DFT results

We ran r2SCAN+rVV10 on one bismuth atom on an unsupported 1H-WSe2 monolayer with a pair of selenium vacancies stacked directly above one another in the two faces (adatom at its binding site) and found that its net Bader charge of Bi is 0.18 e, its Hirshfeld spin moment of Bi is 0.28 Bohr magnetons, its total spin moment M_tot is 1 Bohr magnetons and its shortest Bi-W distance is 2.86 Å. When the Bi-on-Ge substitutional defect at the (0001)-plane I3 (T2) SF in germanium (Ge) [P6_3/mmc] (defect charge of +1) is calculated with r2SCAN (VASP), the Q_Bader(Bi), site nearest the fault plane is 0.0 e, the closest bismuth–germanium contact at the position nearest the plane of the fault is 2.691 Å, the Bi off-site displacement (site nearest the fault plane) is 0.01 Å, the Bader charge of Bi far from the fault is 0.0 e, the smallest bismuth–germanium separation well away from the fault is 2.692 Å and the off-site shift Δr(Bi) at a site remote from the fault is 0.01 Å.